Simulation summary

DFT-r2SCAN run on hexagonal CoK₂H₇ (space group No. 186), species: H2 finished: average E_des (full H₂ desorption) = 0.62 eV per molecule, theoretical weight loss on complete H₂ release = 4.89 %
DFT-r2SCAN run on orthorhombic GaNaH₂ (space group No. 62) finished: average E_des (full H₂ desorption) = 0.51 eV per molecule, theoretical weight loss on complete H₂ release = 2.13 %